First-principles data

At the r2SCAN+rVV10 level, La4Cu3Sb8 (space group I-42m, No. 121) shows a bulk modulus of 70 GPa.